Relaxed structures from a DFT study of an O vacancy near the interface of amorphous La2O3 on amorphous HfO2

They can include metastable forms and reference structures, such as a clean host or a free molecule. Learned potentials proposed many of the starting structures, and made any amorphous part.

A reaction's end (HHf40La36O133, charge +1), relaxed in r2SCAN:
210
Lattice="11 0 0 0 11 0 0 0 24.8596" pbc="T T T"
La 1.958 9.208 0.054
La 1.25 4.731 0.236
O 4.425 6.144 0.312
Hf 9.666 7.14 0.34
O 8.261 2.166 0.372
O 0.592 7.359 0.844
La 7.598 10.557 0.902
O 0.687 10.847 0.857
La 4.382 1.936 1.081
La 7.605 4.357 1.424
O 0.308 3.087 1.472
O 8.887 8.553 1.464
O 5.917 8.526 1.63
O 9.431 5.743 1.807
O 2.869 8.615 2.045
O 6.002 0.58 2.276
O 3.804 3.763 2.404
La 0.779 0.821 2.943
La 4.076 5.989 2.871
O 3.247 0.788 3.106
O 6.414 5.695 3.064
La 4.516 9.773 3.224
La 0.776 7.975 3.267
O 9.546 0.2 3.412
La 7.751 7.636 3.374
O 8.209 3.495 3.516
La 10.626 4.282 3.646
O 1.602 5.888 3.777
La 7.617 1.269 3.965
O 1.096 10.004 4.447
O 1.028 2.597 4.53
La 3.543 2.697 4.538
O 9.74 7.827 4.464
O 6.922 9.62 4.494
O 4.013 8.032 4.904
O 4.317 4.873 5.066
O 5.866 2.26 5.294
La 6.668 4.486 5.26
H 6.469 9.944 5.329
La 9.862 10.079 5.657
O 10.063 4.408 5.847
O 7.335 6.644 5.86
O 8.549 0.989 6.201
La 2.468 6.215 6.195
La 2.599 10.47 6.187
O 0.753 7.697 6.508
La 9.632 6.582 6.632
O 2.855 1.897 6.745
La 5.484 7.801 6.763
La 0.469 2.589 6.88
O 0.56 10.908 7.158
La 6.691 1.301 7.439
O 1.674 4.508 7.619
O 9.247 8.832 7.67
O 4.268 5.933 7.833
O 3.262 8.921 7.797
O 6.442 3.585 7.95
La 3.915 3.485 8.229
La 0.669 8.868 8.545
O 9.627 6.014 8.937
O 5.917 7.98 9.204
O 0.499 2.396 9.304
O 7.438 0.307 9.515
O 4.495 1.349 9.497
La 4.393 9.941 9.513
La 7.715 4.857 9.597
La 8.055 9.002 9.613
La 0.559 4.93 9.918
La 3.96 6.526 10.048
O 1.718 7.106 9.968
O 2.118 10.321 10.027
La 9.732 1.015 10.204
O 2.902 4.058 10.345
O 10.25 9.613 10.386
O 9.117 3.372 10.531
La 2.148 1.467 10.663
O 5.87 4.141 11.119
La 6.141 1.815 11.301
O 3.914 8.55 11.567
O 7.924 5.832 11.828
La 1.304 8.859 11.787
O 8.358 1.193 12.136
O 0.11 1.38 12.198
O 3.862 1.627 12.339
O 10.805 7.094 12.344
O 7.638 9.55 12.289
O 0.937 4.651 12.413
O 4.383 5.87 12.401
La 3.122 3.882 12.826
La 9.574 3.281 12.878
Hf 6.352 5.144 12.858
La 8.672 7.672 13.061
O 2.034 10.719 13.227
O 7.159 3.286 13.338
Hf 4.227 7.692 13.355
O 6.021 0.754 13.593
O 2.218 7.5 13.602
Hf 8.035 10.966 13.613
O 6.235 7.191 13.662
Hf 0.735 6.169 13.821
Hf 3.868 0.362 13.993
Hf 0.409 0.606 14.115
O 9.869 9.889 14.099
O 4.421 9.438 14.425
O 9.587 1.537 14.538
O 5.217 4.369 14.502
O 1.357 2.292 14.617
O 10.591 4.562 14.722
O 7.885 5.814 14.83
O 2.385 5.033 14.887
Hf 6.275 2.438 14.963
O 10.297 7.24 15.007
O 4.18 1.995 15.053
O 7.649 8.968 15.42
O 4.463 7.057 15.485
O 7.497 0.767 15.658
Hf 6.573 7.122 15.748
O 2.727 10.868 15.905
Hf 1.124 3.713 15.976
Hf 9.717 8.931 16.04
O 8.061 3.323 16.056
Hf 4.125 4.893 16.136
Hf 9.377 5.43 16.145
O 10.986 0.018 16.176
Hf 3.96 9.095 16.418
O 5.13 0.029 16.485
Hf 9.284 1.442 16.657
O 5.446 3.009 16.874
O 2.908 3.429 16.877
O 0.391 5.673 16.887
O 8.668 7.187 17.035
Hf 6.836 10.256 17.039
Hf 3.764 1.523 17.168
O 10.68 2.904 17.159
O 5.933 5.571 17.206
O 2.232 8.368 17.174
O 5.767 8.447 17.226
O 8.835 10.434 17.421
Hf 1.446 10.336 17.535
O 3.338 6.045 17.643
O 10.848 8.916 17.717
Hf 7.105 3.659 17.86
O 1.847 1.365 18.036
O 8.758 4.876 18.047
O 7.898 1.81 18.196
Hf 1.419 6.615 18.294
O 3.492 10.299 18.268
O 1.416 4.511 19.002
Hf 4.838 6.255 18.968
O 6.253 10.317 18.988
O 10.122 1.038 19.112
O 4.612 1.682 19.137
Hf 0.576 2.624 19.157
Hf 8.88 6.515 19.184
O 8.472 8.499 19.218
Hf 9.855 9.998 19.313
O 6.848 6.508 19.64
O 0.937 10.277 19.552
O 10.847 6.955 19.654
O 4.453 4.558 19.831
O 7.034 3.421 19.862
Hf 4.475 10.784 19.942
O 2.708 6.643 20.099
O 4.782 7.941 20.093
Hf 6.686 8.622 20.153
Hf 8.439 1.849 20.334
O 9.941 3.292 20.303
O 1.728 2.599 20.826
Hf 5.258 2.836 20.778
Hf 2.425 4.674 20.817
O 8.484 10.747 20.773
O 10.336 9.11 21.241
O 3.168 9.649 21.184
O 9.057 5.85 21.288
O 5.757 9.956 21.413
O 0.641 5.213 21.509
Hf 1.227 9.936 21.464
O 6.71 1.672 21.625
O 4.126 1.055 21.655
O 7.565 7.941 21.812
Hf 10.809 7.027 21.929
Hf 3.605 7.631 21.852
O 3.732 3.505 22.016
Hf 10.098 4.039 22.258
O 6.128 4.229 22.299
O 9.087 2.193 22.406
O 1.533 8.113 22.426
Hf 7.357 5.94 22.508
Hf 8.569 9.573 22.524
O 2.975 5.834 22.615
O 1.08 0.434 22.675
O 5.379 6.67 22.702
Hf 2.486 2.002 22.797
Hf 4.99 10.69 23.124
O 0.654 3.134 23.333
O 8.393 4.384 23.44
O 9.713 8.104 23.378
Hf 7.252 2.554 23.473
Hf 4.519 4.762 23.605
O 10.588 5.748 23.666
O 4.11 8.799 23.663
O 6.684 9.421 23.859
O 9.056 10.758 23.952
O 3.35 0.551 24.119
O 6.049 0.978 24.191
O 3.085 3.369 24.364
O 7.429 6.626 24.463
La 10.468 1.459 24.554
Hf 5.681 7.733 24.674
O 5.858 3.623 24.76

A reaction's end (HHf40La36O133, charge +1), relaxed in r2SCAN:
210
Lattice="11 0 0 0 11 0 0 0 24.8596" pbc="T T T"
La 1.962 9.108 0.114
O 4.431 6.18 0.276
O 8.283 2.173 0.36
La 1.281 4.634 0.407
Hf 9.66 7.074 0.352
O 0.583 7.281 0.921
O 0.689 10.775 0.866
La 7.622 10.587 0.96
La 4.312 1.967 1.096
O 8.875 8.509 1.435
O 0.261 2.993 1.54
La 7.523 4.315 1.474
O 5.864 8.556 1.602
O 9.394 5.654 1.804
O 2.848 8.525 2.116
O 3.433 3.926 2.239
O 5.937 0.627 2.29
La 4.022 6.138 2.806
La 0.573 0.759 2.935
O 6.302 5.71 3.025
O 3.102 0.91 3.161
La 4.507 9.838 3.249
O 9.262 0.136 3.283
La 0.707 7.906 3.344
La 7.671 7.686 3.365
O 7.965 3.39 3.581
La 10.397 4.249 3.707
O 1.427 5.789 3.892
La 7.425 1.134 4.123
La 3.055 2.984 4.385
O 9.68 7.841 4.504
O 6.631 9.412 4.474
O 0.92 10.019 4.48
O 0.684 2.519 4.582
O 3.949 8.026 4.862
O 4.175 4.938 4.988
La 6.486 4.55 5.291
O 5.426 2.239 5.35
H 5.114 1.332 5.661
La 9.776 10.049 5.722
O 7.261 6.664 5.813
O 9.792 4.368 5.895
La 2.476 10.723 6.139
O 8.512 1.01 6.272
La 2.546 6.417 6.263
La 5.645 8.274 6.457
O 0.655 7.729 6.555
O 2.583 2.046 6.695
La 9.579 6.569 6.66
La 0.227 2.692 6.985
O 0.421 -0.001 7.23
O 1.518 4.607 7.622
O 6.342 3.752 7.678
O 9.109 8.809 7.673
O 3.205 9.104 7.662
La 6.884 1.454 7.783
O 4.21 5.905 7.829
La 3.834 3.515 8.098
La 0.707 8.967 8.52
O 9.557 5.863 8.961
O 5.882 8.076 9.046
O 4.541 1.478 9.418
La 4.441 10.078 9.39
O 0.249 2.556 9.525
La 7.574 4.75 9.457
O 7.149 10.91 9.622
O 8.064 2.576 9.729
La 8.023 8.799 9.707
La 0.675 5.107 9.903
O 1.825 7.216 9.907
La 4.09 6.62 9.967
O 2.127 10.443 10.02
La 9.704 0.859 10.264
O 2.91 4.087 10.291
O 10.272 9.549 10.384
La 2.118 1.575 10.671
O 5.899 4.134 11.14
La 6.222 1.789 11.293
O 4.006 8.615 11.539
O 8.054 5.755 11.774
La 1.416 8.883 11.763
O 8.443 1.165 12.183
O 0.146 1.319 12.245
O 3.867 1.641 12.326
O 4.496 5.913 12.342
O 10.924 7.077 12.304
O 0.99 4.614 12.417
O 7.731 9.502 12.358
La 3.248 3.942 12.759
Hf 6.469 5.136 12.838
La 9.751 3.183 12.996
La 8.793 7.623 13.064
O 7.296 3.288 13.346
Hf 4.331 7.72 13.307
O 2.093 10.69 13.255
O 2.324 7.471 13.549
O 6.083 0.759 13.607
O 6.337 7.187 13.63
Hf 8.093 10.924 13.664
Hf 0.827 6.16 13.811
Hf 3.931 0.383 13.976
O 9.942 9.881 14.138
Hf 0.498 0.543 14.188
O 4.484 9.451 14.414
O 5.298 4.365 14.466
O 9.667 1.531 14.59
O 1.376 2.282 14.632
O 10.644 4.547 14.716
O 7.967 5.82 14.827
O 2.454 5.019 14.864
O 4.246 2.002 15.05
Hf 6.351 2.446 14.958
O 10.388 7.236 14.988
O 4.543 7.055 15.445
O 7.712 8.975 15.421
O 7.56 0.771 15.68
Hf 6.639 7.128 15.728
O 2.768 10.882 15.901
Hf 1.198 3.711 15.988
O 8.128 3.335 16.079
Hf 4.198 4.893 16.111
Hf 9.778 8.901 16.068
O 0.042 0.004 16.22
Hf 9.436 5.404 16.163
Hf 4.013 9.103 16.397
O 5.179 0.026 16.488
Hf 9.338 1.436 16.724
O 5.508 3.02 16.86
O 2.981 3.434 16.87
O 0.454 5.667 16.864
O 8.744 7.18 17.028
Hf 6.883 10.255 17.055
Hf 3.819 1.525 17.165
O 10.728 2.924 17.158
O 5.993 5.578 17.194
O 2.287 8.372 17.156
O 5.817 8.448 17.207
O 8.884 10.407 17.433
O 3.39 6.044 17.61
Hf 1.505 10.332 17.564
O 10.912 8.895 17.746
Hf 7.147 3.668 17.877
O 1.9 1.377 18.035
O 8.808 4.877 18.069
O 7.909 1.803 18.21
Hf 1.467 6.623 18.283
O 3.541 10.299 18.265
O 10.143 1.045 19.044
O 1.457 4.505 18.984
Hf 4.875 6.258 18.954
O 6.302 10.309 19
O 4.663 1.68 19.135
Hf 0.615 2.626 19.158
Hf 8.933 6.51 19.213
O 8.512 8.493 19.228
Hf 9.891 9.998 19.326
O 10.9 6.935 19.649
O 0.962 10.309 19.574
O 6.884 6.504 19.652
O 4.498 4.556 19.814
O 7.079 3.428 19.879
Hf 4.516 10.78 19.95
O 2.753 6.644 20.064
O 4.818 7.951 20.07
Hf 6.725 8.614 20.168
O 9.986 3.268 20.323
Hf 8.472 1.85 20.354
O 1.755 2.601 20.828
Hf 5.291 2.838 20.781
Hf 2.463 4.681 20.804
O 8.549 10.754 20.796
O 3.189 9.646 21.157
O 9.1 5.853 21.294
O 10.376 9.085 21.251
O 5.778 9.946 21.424
O 0.679 5.195 21.508
Hf 1.257 9.927 21.482
O 6.739 1.668 21.631
O 4.156 1.051 21.656
Hf 3.652 7.647 21.841
O 7.612 7.94 21.823
O 3.757 3.504 22.002
Hf 10.858 7.008 21.965
Hf 10.144 4.032 22.291
O 6.14 4.229 22.312
O 9.112 2.186 22.423
O 1.577 8.106 22.442
Hf 7.382 5.93 22.496
O 3.023 5.845 22.563
Hf 8.614 9.556 22.554
O 1.1 0.436 22.673
O 5.412 6.689 22.677
Hf 2.504 2.009 22.791
Hf 5.017 10.706 23.14
O 0.675 3.116 23.373
O 8.412 4.384 23.427
O 9.769 8.1 23.412
Hf 7.269 2.557 23.487
Hf 4.523 4.779 23.598
O 10.632 5.731 23.678
O 4.126 8.816 23.659
O 6.717 9.437 23.857
O 9.065 10.744 23.989
O 3.371 0.582 24.134
O 6.059 0.992 24.216
O 3.094 3.376 24.336
O 7.449 6.618 24.446
La 10.486 1.424 24.535
Hf 5.719 7.757 24.648
O 5.838 3.621 24.779

A reaction's end (HHf40La36O133, charge +1), relaxed in r2SCAN:
210
Lattice="11 0 0 0 11 0 0 0 24.8596" pbc="T T T"
La 2.005 9.147 0.095
La 1.194 4.685 0.287
O 4.434 6.147 0.299
Hf 9.657 7.085 0.308
O 8.278 2.173 0.368
O 0.599 7.317 0.788
La 7.639 10.526 0.943
O 0.702 10.787 0.862
La 4.368 1.906 1.065
La 7.592 4.345 1.45
O 0.32 2.988 1.52
O 8.921 8.477 1.479
O 5.93 8.556 1.587
O 9.542 5.596 1.707
O 2.885 8.484 2.084
O 6.001 0.57 2.287
O 3.761 3.731 2.389
La 4.01 5.965 2.811
La 0.706 0.769 2.933
O 3.199 0.768 3.074
O 6.35 5.696 3.065
La 0.676 7.884 3.195
La 4.567 9.758 3.246
O 9.384 0.144 3.301
La 7.676 7.661 3.402
O 8.164 3.492 3.555
La 10.613 4.213 3.679
O 1.53 5.814 3.728
La 7.54 1.27 3.998
O 0.911 9.915 4.356
La 3.492 2.673 4.494
O 9.704 7.754 4.484
O 1.023 2.506 4.602
O 6.561 9.272 4.553
O 4.235 4.886 5.009
O 3.786 8.146 5.042
O 5.781 2.281 5.325
La 6.563 4.522 5.284
La 9.775 10.019 5.661
O 10.09 4.342 5.907
O 7.325 6.615 5.923
La 2.429 10.043 6.088
O 8.498 0.936 6.175
La 2.541 6.23 6.238
O 0.771 7.764 6.501
La 9.638 6.553 6.619
La 5.619 8.106 6.592
O 2.955 1.728 6.833
La 0.43 2.55 6.924
H 3.72 1.108 7.021
O 0.468 10.828 7.124
La 6.679 1.312 7.46
O 1.777 4.393 7.556
O 9.132 8.8 7.681
O 4.325 5.915 7.826
O 3.175 8.773 7.901
O 6.473 3.574 7.966
La 3.967 3.577 8.354
La 0.576 8.845 8.599
O 9.693 6.004 8.925
O 5.881 8.177 9.109
O 0.491 2.381 9.325
La 4.311 10.044 9.438
O 7.428 0.315 9.535
O 4.476 1.427 9.54
La 7.752 4.853 9.575
La 7.998 9 9.698
La 0.561 4.938 9.976
La 3.959 6.704 9.953
O 1.681 7.115 9.995
O 2.028 10.367 10.03
La 9.721 1.012 10.236
O 2.887 4.109 10.371
O 10.2 9.611 10.431
O 9.162 3.421 10.578
La 2.116 1.482 10.751
O 5.893 4.135 11.094
La 6.145 1.823 11.323
O 3.894 8.624 11.563
O 7.83 6.002 11.708
La 1.299 8.882 11.81
O 8.364 1.211 12.162
O 0.098 1.369 12.23
O 4.421 5.935 12.321
O 7.632 9.58 12.318
O 3.873 1.682 12.367
O 0.932 4.649 12.428
O 10.805 7.091 12.351
La 3.162 3.958 12.798
Hf 6.364 5.195 12.809
La 9.613 3.264 12.919
La 8.685 7.706 13.074
O 2.05 10.76 13.214
O 7.181 3.343 13.33
Hf 4.239 7.73 13.329
O 6.033 0.794 13.611
O 2.232 7.502 13.588
Hf 8.045 10.988 13.649
O 6.237 7.226 13.662
Hf 0.74 6.18 13.834
Hf 3.883 0.399 14.005
O 9.887 9.892 14.11
Hf 0.43 0.6 14.16
O 4.423 9.464 14.415
O 5.216 4.415 14.467
O 9.591 1.522 14.565
O 1.34 2.305 14.641
O 10.597 4.577 14.733
O 7.904 5.848 14.795
O 2.388 5.049 14.887
Hf 6.289 2.491 14.956
O 10.315 7.255 15.015
O 4.192 2.03 15.067
O 7.654 8.997 15.414
O 4.462 7.082 15.471
O 7.491 0.804 15.676
Hf 6.574 7.142 15.737
O 2.714 10.888 15.895
Hf 1.131 3.733 15.995
O 8.067 3.361 16.057
Hf 4.133 4.91 16.123
Hf 9.37 5.439 16.141
Hf 9.72 8.935 16.056
O 10.987 0.02 16.2
Hf 3.959 9.107 16.404
O 5.118 0.039 16.474
Hf 9.29 1.446 16.688
O 5.456 3.046 16.868
O 2.92 3.448 16.879
O 0.386 5.685 16.891
O 8.659 7.199 17.023
Hf 6.831 10.278 17.035
Hf 3.77 1.544 17.169
O 10.682 2.914 17.164
O 5.94 5.594 17.19
O 2.232 8.38 17.166
O 5.768 8.466 17.212
O 8.831 10.435 17.426
O 3.341 6.056 17.63
Hf 1.454 10.344 17.55
O 10.854 8.918 17.732
Hf 7.109 3.678 17.872
O 1.856 1.378 18.038
O 8.765 4.888 18.05
O 7.888 1.823 18.199
Hf 1.424 6.628 18.289
O 3.495 10.305 18.263
O 1.423 4.508 18.989
Hf 4.838 6.26 18.959
O 6.257 10.327 18.983
O 10.114 1.042 19.082
O 4.622 1.689 19.131
Hf 0.578 2.628 19.158
Hf 8.888 6.518 19.193
O 8.479 8.501 19.217
Hf 9.859 10.002 19.321
O 6.849 6.509 19.629
O 0.939 10.296 19.565
O 10.858 6.955 19.655
O 4.462 4.559 19.82
O 7.042 3.429 19.873
Hf 4.476 10.788 19.94
O 2.714 6.645 20.086
O 4.785 7.947 20.079
Hf 6.689 8.625 20.142
Hf 8.438 1.847 20.341
O 9.942 3.281 20.303
O 1.725 2.602 20.829
Hf 5.264 2.839 20.782
Hf 2.434 4.676 20.807
O 8.491 10.747 20.779
O 10.345 9.106 21.243
O 3.169 9.649 21.173
O 9.062 5.846 21.274
O 5.759 9.955 21.404
O 0.647 5.196 21.492
Hf 1.232 9.934 21.476
O 4.132 1.056 21.649
O 6.711 1.669 21.63
Hf 3.616 7.635 21.842
O 7.566 7.934 21.796
Hf 10.826 7.014 21.922
O 3.731 3.502 22.011
Hf 10.107 4.026 22.259
O 6.12 4.227 22.302
O 9.093 2.176 22.409
O 1.543 8.108 22.431
Hf 7.358 5.929 22.49
Hf 8.568 9.557 22.529
O 2.99 5.836 22.59
O 1.08 0.442 22.671
O 5.387 6.672 22.69
Hf 2.486 2.005 22.795
Hf 5.007 10.694 23.119
O 0.645 3.12 23.352
O 8.393 4.379 23.417
O 9.702 8.068 23.36
Hf 7.258 2.55 23.484
Hf 4.511 4.759 23.608
O 10.599 5.721 23.64
O 4.127 8.804 23.653
O 6.711 9.415 23.842
O 9.073 10.719 23.974
O 3.36 0.554 24.106
O 6.064 0.966 24.203
O 3.076 3.373 24.363
La 10.479 1.416 24.547
O 7.44 6.609 24.454
Hf 5.702 7.736 24.651
O 5.857 3.615 24.766

A reaction's end (HHf40La36O133, charge +1), relaxed in r2SCAN:
210
Lattice="11 0 0 0 11 0 0 0 24.8596" pbc="T T T"
La 1.972 9.154 0.088
La 1.204 4.69 0.293
O 4.431 6.149 0.301
Hf 9.652 7.107 0.342
O 8.275 2.163 0.367
O 0.581 7.344 0.852
La 7.604 10.548 0.917
O 0.7 10.802 0.892
La 4.36 1.934 1.085
O 0.311 3.009 1.509
La 7.577 4.35 1.46
O 8.876 8.504 1.48
O 5.904 8.556 1.597
O 9.507 5.614 1.725
O 2.872 8.524 2.08
O 5.98 0.586 2.274
O 3.711 3.782 2.371
La 4.031 5.996 2.82
La 0.709 0.796 2.967
O 6.369 5.724 3.063
O 3.203 0.79 3.206
La 4.538 9.76 3.243
La 0.729 7.965 3.28
O 9.432 0.135 3.421
La 7.67 7.721 3.44
O 8.124 3.456 3.55
La 10.578 4.269 3.675
O 1.55 5.886 3.795
La 7.515 1.22 4.027
La 3.43 2.764 4.532
O 9.707 7.833 4.505
O 1.014 10.004 4.487
O 0.944 2.573 4.564
O 6.567 9.411 4.587
O 4.266 4.924 5.036
O 3.86 8.189 5.027
O 5.738 2.217 5.333
La 6.589 4.502 5.284
La 9.824 10.075 5.698
O 10.006 4.395 5.875
O 7.289 6.649 5.873
O 8.475 0.965 6.239
La 2.541 6.358 6.239
La 2.557 10.544 6.172
O 0.689 7.695 6.575
La 5.619 8.121 6.592
La 9.604 6.578 6.657
O 2.799 1.94 6.767
La 0.434 2.663 6.932
H 5.14 10.503 7.121
O 0.523 10.94 7.184
La 6.63 1.344 7.482
O 1.683 4.568 7.632
O 9.131 8.83 7.692
O 4.326 5.993 7.816
O 3.139 9.011 7.822
O 6.463 3.625 7.85
La 3.902 3.544 8.217
La 0.669 8.918 8.553
O 9.625 5.96 8.97
O 5.876 8.197 9.092
O 4.575 1.439 9.435
O 0.382 2.503 9.381
O 7.404 0.206 9.528
La 4.343 10.062 9.493
La 7.665 4.834 9.555
La 8.047 8.933 9.719
La 0.65 5.057 9.922
La 4.043 6.649 9.983
O 1.781 7.173 9.957
O 2.068 10.425 10.064
La 9.697 0.959 10.196
O 2.913 4.096 10.318
O 10.242 9.583 10.424
O 8.65 3.103 10.512
La 2.083 1.557 10.71
O 5.837 4.175 11.118
La 6.249 1.854 11.294
O 3.939 8.627 11.565
O 7.925 5.863 11.773
La 1.323 8.886 11.798
O 8.4 1.091 12.191
O 0.1 1.384 12.202
O 3.868 1.644 12.311
O 10.844 7.064 12.309
O 7.62 9.48 12.326
O 0.973 4.629 12.393
O 4.42 5.932 12.354
La 3.2 3.932 12.775
Hf 6.373 5.17 12.839
La 9.577 3.218 12.864
La 8.722 7.634 13.077
O 2.032 10.728 13.233
O 7.184 3.295 13.319
Hf 4.254 7.73 13.34
O 6.03 0.766 13.59
O 2.247 7.493 13.577
O 6.257 7.199 13.659
Hf 8.011 10.89 13.653
Hf 0.767 6.149 13.803
Hf 3.873 0.391 13.967
Hf 0.41 0.597 14.139
O 9.883 9.881 14.112
O 4.436 9.469 14.419
O 5.235 4.385 14.474
O 9.617 1.566 14.568
O 1.387 2.27 14.614
O 10.597 4.546 14.692
O 7.91 5.823 14.811
O 2.404 5.026 14.864
O 4.205 2.005 15.046
Hf 6.297 2.441 14.954
O 10.335 7.233 14.991
O 7.665 8.979 15.412
O 4.48 7.075 15.47
O 7.511 0.772 15.664
Hf 6.587 7.127 15.741
O 2.745 10.881 15.911
Hf 1.141 3.7 15.951
O 8.071 3.338 16.057
Hf 4.139 4.893 16.12
Hf 9.393 5.406 16.136
Hf 9.735 8.909 16.051
O 0.005 0.015 16.185
Hf 3.975 9.111 16.41
O 5.148 0.041 16.503
Hf 9.301 1.441 16.678
O 5.457 3.024 16.861
O 2.919 3.432 16.863
O 0.405 5.664 16.867
O 8.69 7.18 17.016
O 10.695 2.914 17.15
Hf 6.85 10.264 17.053
Hf 3.777 1.528 17.164
O 5.945 5.578 17.192
O 2.249 8.373 17.162
O 5.785 8.456 17.217
O 8.852 10.423 17.419
Hf 1.464 10.335 17.544
O 3.349 6.041 17.625
O 10.868 8.907 17.724
Hf 7.11 3.663 17.864
O 1.862 1.369 18.039
O 8.769 4.875 18.045
O 7.891 1.807 18.193
Hf 1.428 6.608 18.28
O 3.503 10.295 18.273
O 1.428 4.508 18.993
Hf 4.841 6.254 18.959
O 6.269 10.319 18.998
O 10.122 1.04 19.076
O 4.624 1.683 19.137
Hf 0.587 2.626 19.151
Hf 8.893 6.509 19.187
O 8.481 8.495 19.212
Hf 9.864 9.997 19.315
O 6.854 6.504 19.633
O 10.861 6.941 19.644
O 0.94 10.288 19.561
O 4.466 4.554 19.823
O 7.045 3.421 19.867
Hf 4.484 10.783 19.945
O 2.721 6.64 20.081
O 4.79 7.942 20.081
Hf 6.695 8.615 20.153
Hf 8.445 1.845 20.338
O 9.949 3.278 20.303
O 1.727 2.599 20.828
Hf 5.267 2.835 20.782
Hf 2.436 4.674 20.81
O 8.505 10.745 20.779
O 10.347 9.094 21.242
O 3.171 9.646 21.175
O 9.066 5.845 21.28
O 5.759 9.947 21.415
O 0.65 5.197 21.501
Hf 1.234 9.929 21.472
O 6.716 1.667 21.629
O 4.132 1.051 21.657
Hf 3.619 7.634 21.844
O 7.578 7.934 21.806
Hf 10.823 7.011 21.934
O 3.733 3.499 22.013
Hf 10.109 4.026 22.262
O 6.123 4.225 22.307
O 9.094 2.178 22.41
O 1.544 8.105 22.431
Hf 7.362 5.93 22.499
Hf 8.581 9.557 22.532
O 2.992 5.835 22.591
O 1.086 0.429 22.68
O 5.388 6.674 22.692
Hf 2.486 2.004 22.799
Hf 4.997 10.693 23.126
O 0.648 3.119 23.353
O 8.396 4.378 23.424
O 9.72 8.082 23.381
Hf 7.26 2.55 23.484
Hf 4.512 4.76 23.607
O 10.603 5.732 23.656
O 4.117 8.803 23.66
O 6.703 9.419 23.848
O 9.072 10.727 23.973
O 3.357 0.562 24.126
O 6.055 0.972 24.202
O 3.076 3.375 24.362
O 7.436 6.614 24.455
La 10.48 1.424 24.556
Hf 5.696 7.736 24.657
O 5.849 3.612 24.773
